First-principles data

We ran MS-PBEl on NbW2 (Cmmm) and found that its mean density of states in a window of roughly ±0.2 eV centred on EF is 0.430 states/eV per atom.